Calculated properties

one Zr atom filling a single Si vacancy 3.0 Å beneath the Co/Si-terminated (100) facet of CoSi / RPBE on rescaled rev-vdW-DF2 geometries (remark: the same calculation in rev-vdW-DF2 missed its lab check on pure metals) / segregation energy (from the like site 4.4 Å deep, negative if this site is favored) -0.16 eV
gaseous Ru(allyl)Cl(CO)2, name: (allyl)dicarbonylchlororuthenium / binary-encounter-Bethe (BEB) theory on G0W0 levels//ωB97X-D3(BJ) (remark: not checked against measurements) / total electron-impact ionization cross section at 10 eV 0.292 Å² / total electron-impact ionization cross section at 12 eV 1.51 Å² / total electron-impact ionization cross section at 15 eV 4.01 Å² / total electron-impact ionization cross section at 20 eV 8.73 Å² / total electron-impact ionization cross section at 30 eV 16.0 Å² / total electron-impact ionization cross section at 50 eV 21.9 Å²
C_O-H complex near the a-HfO₂/a-InGaZnO₄ interface, at a depth of 6.7 Å in amorphous InGaZnO₄ from interface 1 / hybrid DFT (HSE06) (remark: one site in one model; includes a wider rearrangement of the stack; an unsure charge correction; not checked against measurements) / binding energy (positive if bound) relative to interstitial H 5.8 Å into the amorphous InGaZnO4 (Fermi level at the CBM of amorphous InGaZnO4) -1.25 eV
gold (Fm3̄m, no. 225), Cu substituting for Au at the (111) coherent twin boundary / r2SCAN (VASP) / Bader charge of Cu (on the site nearest the fault plane) 0.5 e / shortest Cu-Au distance (on the site nearest the fault plane) 2.863 Å / displacement of Cu off its site (on the site nearest the fault plane) 0.00 Å / Bader charge of Cu (far from the fault) 0.5 e / shortest Cu-Au distance (far from the fault) 2.857 Å / displacement of Cu off its site (far from the fault) 0.00 Å
a free-standing (100) film of 6 cation layers cut from antipolar orthorhombic (Pbca) Hf0.5Zr0.5O2, indexed on a 10.0 × 5.2 × 5.1 Å cell, Hf and Zr in alternate planes, with 2 × (O added as a peroxide) on each face per 27 Å² cell / HSE06 on r2SCAN+rVV10 geometries (remark: not checked against measurements; the k-mesh can miss a band edge) / electron affinity (from the bulk band edge, mean of both faces) 4.88 eV
homogeneous gas-phase silylation step Mo(CH₂CHCH₂)₄ + SiH₄ → Mo(CH₂CHCH₂)₃(SiH₃) + CH₃CHCH₂ / PBE0-D3(BJ)//ωB97X-D3(BJ) (remark: not checked against measurements; part of the path wasn't followed, so the barrier may be higher) / activation enthalpy at 298 K (from separated reactants, singlet path) 85.8 kJ/mol
Si vacancy near the interface of pseudomorphic Si₀.₅Ge₀.₅ on Si(001), depth 2.0 Å in Si (interface 1), site coordinated by 4 Si / TASK (remark: one site in one model; a nearby site is lower; a lower state of another sort isn't counted; the same calculation in HSE06 missed its lab check) / transition level above valence band of Si0.5Ge0.5 (0/-1) 0.17 eV / transition level above valence band of Si0.5Ge0.5 (-1/-2) 0.14 eV
BN (F-43m), C on B's site next to a vacancy of N, charge +1, spin 1/2, about C3v symmetry, nucleus: B with 4 N at 1.56 to 1.57 Å, 5.25 Å from the atom with the most spin, mean of 3 alike / DD-PBE0 on HSE06 geometries / isotropic ¹¹B hyperfine coupling a 2.75 MHz / axial ¹¹B hyperfine coupling b (A∥ = a + 2b) 0.53 MHz / quadrupole coupling eQVzz/h of ¹¹B 0.24 MHz / net spin on the atom (in its Voronoi cell) 0.004 electrons
V_N with H added near the fully strained Al₀.₂₅Ga₀.₇₅N/GaN(0001) interface, 1.0 Å into the Al0.25Ga0.75N from interface 1, the Ga face, (0001), of GaN against Al0.25Ga0.75N / hybrid DFT (HSE06) (remark: one site in one model; not checked against measurements) / binding energy (positive if bound) relative to a free H atom (charge +1 before and after) 1.16 eV / binding energy (positive if bound) relative to a free H atom (charge 0 before and after) 2.17 eV / binding energy (positive if bound) relative to a free H atom (Fermi level at the CBM of GaN) 2.16 eV
wurtzite GaN (P63mc), Be on Ga's site next to Sc on Ga's site, charge -1 / DFT (r2SCAN) (remark: such values missed their lab check) / initial-state N 1s binding-energy shift from the perfect crystal (one atom 1.1 Å from the defect's centre) -1.38 eV / initial-state N 1s binding-energy shift from the perfect crystal (one atom 2.0 Å from the defect's centre) -0.69 eV / initial-state N 1s binding-energy shift from the perfect crystal (mean over 2 atoms 2.7 Å from the defect's centre) -0.84 eV / initial-state N 1s binding-energy shift from the perfect crystal (mean over 2 atoms 2.9 Å from the defect's centre) -0.85 eV / initial-state N 1s binding-energy shift from the perfect crystal (one atom 3.5 Å from the defect's centre) -0.67 eV
niobium disilicide (P6₂22, no. 180), rhenium diffusion by exchange with a vacancy, occupying the Nb lattice site, associated with a missing Nb atom / optB86b-vdW on r2SCAN geometries (remark: the same calculation in r2SCAN missed its lab check) / activation energy of diffusion at a fixed vacancy concentration 4.77 eV
bare TiN (100) substrate, C atom (bonded to 2 H, N and C; C-N 1.48 Å, C-C 1.52 Å; one of 3 alike) of intact adsorbed Hf(NEtMe)4, surface concentration Γ = 0.56 nm⁻² / PBEsol ΔSCF on r2SCAN+rVV10 geometries (remark: its lab check passed, but had no case like this; the hole is probably overscreened in this small cell) / core-level C 1s binding energy (from the Fermi level, calibrated to one measured line) 286.57 eV
scandium at the (110) twist boundary (Σ3) of bcc molybdenum, on Mo sites, solute coverage 1.19 atoms/nm² / PBEsol + Landauer transport (remark: the same calculation in r2SCAN missed its lab check on pure metals' clean boundaries; the solute hardly binds there; the solute's site lies off the boundary plane; the solute changed the boundary's structure; may not be converged) / specific resistance added to the clean boundary's 0.094 fΩ m² / specific resistance 0.835 fΩ m² / mean electron reflection probability 50.0 % / Landauer conductance per area 0.5986 ×10¹⁵ S/m²
gaseous MgS, name: magnesium monosulfide / binary-encounter-Bethe (BEB) theory on Hartree-Fock orbitals with an ωB97M-V threshold (remark: this method missed its lab check) / peak total electron-impact ionization cross section 10.3 Å²
adsorbate-free MgO(100), band of the antisymmetric deformation of CH3 bonded to Si (mixed with the antisymmetric deformation of CH3 bonded to N; 3 modes per cell) at the reacting site after the step SiMe3(NMe2) → SiMe3* + NMe2*, A_cell = 1.4 nm² / r2SCAN+rVV10 (remark: the product may have lower forms) / share of the named motion in the band 72 %
adsorbed CHCHCHCHCH on Al-terminated NiAl(100) / rev-vdW-DF2 (remark: this method missed its lab check) / formation energy (against CH4(g) and H2(g)) 3.85 eV
[Cr(C₂H₈N₂)₂(H₂O)₂]³⁺ in aqueous solution, octahedral, quartet, ligand bound by 4 amine N; ligand, in any protonation state: ethylenediamine / B3LYP-D4/C-PCM with no outer waters / shortest bond length from Cr to the ligand's amine N 2.064 Å / longest bond length from Cr to the ligand's amine N 2.085 Å / bond length from Cr to water 2.044 Å
alpha-alumina, V_O–V_O, N↑ − N↓ equivalent to 0 μB at q = +2 and 1 μB at q = +1 / DFT (r2SCAN) (remark: such values missed their lab check) / emission width at 0 K (electron capture at charge +2) 0.67 eV / emission width at 0 K (hole capture at charge +1) 0.67 eV
amorphous Ga-Zn oxide (Ga:Zn = 1:5), Zn atom (neighbours O at 1.83, 1.88 and 1.90 Å; nearest metal Zn at 2.90 Å; 2.32 Å from the defect) at an O vacancy (charge +2; the missing O was bonded to 4 Zn; nearest metals Zn at 1.9 Å, Zn at 2.0 Å, Zn at 2.3 Å, Zn at 2.4 Å and Ga at 2.9 Å) / HSE06 ΔSCF on r2SCAN geometries (remark: not checked against measurements; a learned potential made the glass; without the cell's charged background, about 0.2 eV higher per unit of positive charge) / core-level Zn 2p binding-energy shift (relative to its element's mean in the defect-free film) 0.95 eV
hexagonal La2O3 (P-3m1), Cr on La's site, charge 0, spin 3/2, about Cs symmetry, nucleus: La with 7 O at 2.36 to 2.80 Å, 3.97 Å from the atom with the most spin, mean of 2 alike / r2SCAN on HSE06 geometries (remark: hardly checked against measurements for such a metal; the isotropic part lacks core polarization) / isotropic ¹³⁹La hyperfine coupling a 5.28 MHz / axial ¹³⁹La hyperfine coupling b (A∥ = a + 2b) 0.43 MHz
polar orthorhombic Hf₀.₅Zr₀.₅O₂(111) thin film (space group Pca2_1) with iridium (111) top and bottom electrodes shorted together, 6 cation planes thick, ordered alloy, fcc Ir strained to fit the film, abrupt single-domain model, polarization counted from cubic fluorite, with 1/2 O removed for each outermost cation at its top interface, polarized away from the top interface / RPBE on r2SCAN+rVV10 geometries (remark: not checked against measurements) / shift of the top interface's electron barrier from the stoichiometric interface's -0.14 eV
a-GaZnO (Ga:Zn = 1:1), Zn atom (bonded to 4 O at 1.92 to 2.01 Å), melt-quench model no. 7, without defects / HSE06 on r2SCAN geometries (remark: such values missed their lab check; a learned potential made the glass) / quadrupole coupling C_Q of ⁶⁷Zn 16.4 MHz
carbon (Fd3̄m, no. 227), Na_C defect, overall spin moment 2 μB when the defect charge is +1, 3 μB when it is 0, metastable arrangement when it is +1 / r2SCAN + one-dimensional multiphonon theory with HSE06 coupling (remark: may be a broken-symmetry spin state; other routes probably dominate; such values missed their lab check badly, and real capture can be far faster) / direct multiphonon capture cross-section at 300 K (hole capture at charge 0) 5.6e-24 cm²
hydroxylated m-HfO₂(1̄11) with 2.3 terminal and 2.3 bridging OH groups per nm², band of the bend of OH bonded to two Hf (the 3rd highest in wavenumber of 3 such; one mode per cell) at the reacting site after the step O-H* + HfBr4 → O-HfBr3* + HBr, A_cell = 1.3 nm² / rev-vdW-DF2 (remark: not checked against measurements; the product may have lower forms) / infrared intensity (per cell, field normal to the surface) 62 km/mol
C dangling bond (backed by three Si, a C adatom over a second-layer C) with added F near the interface of nitrided SiO2 on the polar faces of 4H-SiC, depth 0.4 Å in the nitrided amorphous SiO₂ from interface 1 with the Si-face (0001) 4H-SiC / HISS (remark: one site in one model; the site was built around H, so may be tight; a lower structure may be missing; not checked against measurements) / passivation reaction energy (negative if exothermic) exchanging atoms with F2 molecules (Fermi level at mid-gap of 4H-SiC) -3.25 eV / passivation reaction energy (negative if exothermic) from HF, releasing 1/2 H2 (Fermi level at mid-gap of 4H-SiC) -0.21 eV
copper (Fm3̄m, no. 225), substitutional Ni-Cl pair (both on Cu sites), cell with 108 lattice sites, actual separation 2.24 Å, nominal site separation 2.53 Å, 4 mutual host neighbours / DFT (r2SCAN) / magnetic moment of Ni 0.00 μB / magnetic moment of Cl 0.00 μB
amorphous InGaZnO4 (cooled at 3 K/ps), Ga atom (bonded to 4 O; 3.95 Å from the defect) at an O vacancy with one H 2.4 Å away (charge -1; as H on metal; the missing O was bonded to 2 Ga and 1 Zn; the metals nearest to the vacant site are Zn at 1.4 Å, Ga at 1.4 Å, Ga at 2.0 Å, Zn at 3.4 Å and Zn at 3.7 Å) / HSE06 on r2SCAN geometries (remark: such values missed their lab check; a learned potential made the glass; it may ionize in a larger cell; metals trap two of the electrons, and in HSE06 such forms are almost never as stable as charge +1) / quadrupole coupling C_Q of ⁷¹Ga -9.3 MHz
diamond cubic silicon, Te_Si–Fᵢ, charge 0, spin 1/2, about C3v symmetry, nucleus: Te with 4 Si at 2.61 to 2.90 Å, part of the defect, 2.61 Å from the atom with the most spin / hybrid DFT (HSE06) (remark: the cell is far too small for this state; sensitive to the k-mesh; the isotropic part lacks core polarization; in a test radical the isotropic part was over 25% off the all-electron value) / isotropic ¹²⁵Te hyperfine coupling a -1699 MHz / axial ¹²⁵Te hyperfine coupling b (A∥ = a + 2b) -39.9 MHz
amorphous phase of In-Ga-Zn-O with 2:1:3 cation stoichiometry, O atom (bonded to 1 Ga and 3 Zn; 2.79 Å from the defect) at interstitial H (charge -1; as H on metal; nearest metals Ga at 1.6 Å, In at 2.1 Å, In at 2.9 Å, Zn at 3.4 Å and Ga at 3.7 Å) / DFT (r2SCAN) (remark: not checked against measurements; a learned potential made the glass; usually not the lowest form at this charge; includes a lasting rearrangement of the glass; without the cell's charged background, about 0.2 eV higher per unit of positive charge; with the core hole its sign may differ) / initial-state O 1s binding-energy shift (relative to its element's mean in the defect-free film) 0.76 eV / initial-state O 1s binding-energy shift (relative to the same atom without the defect) 0.04 eV
amorphous In-Zn oxide (In:Zn = 1:1), H atom (of a hydroxyl; nearest O at 0.984 and 1.83 Å; its O has Zn at 2.03 Å (which has 5 O), In at 2.27 Å (6 O), In at 2.36 Å (5 O)) at interstitial H (charge +1; as a hydroxyl; nearest metals Zn at 2.5 Å, Zn at 2.6 Å, Zn at 2.6 Å, In at 2.6 Å and In at 2.8 Å) / LAK on r2SCAN geometries (remark: such values missed their lab check, which had only other elements; a learned potential made the glass) / quadrupole coupling C_Q of ²H 0.233 MHz / field-gradient asymmetry η 0.03
titanium carbide (Fm3̄m, no. 225), Fe_C defect, chemical potentials bounded by the elemental phases or spontaneous vacancy formation, competing compounds not considered / RPBE on r2SCAN geometries (remark: not checked against measurements) / solution energy (Ti-rich, Fe from bulk Fe) 3.94 eV / solution energy (C-rich, Fe from bulk Fe) 4.44 eV
Al₂O₃/In₀.₅Ga₀.₅As(001) stack (As-terminated substrate), In atom (bonded to 1 H at 2.11 Å and 3 As at 2.56 to 2.58 Å; bonded to the added H; 8.0 Å into the In0.5Ga0.5As from the interface) at interstitial H (charge +1; 9.0 Å into the In0.5Ga0.5As from the interface) in a stack / hybrid DFT (HSE06) (remark: one small model of the interface; the alloy is an ordered stand-in) / intrinsic-atomic-orbital (IAO) charge of In (ground state) 0.35 e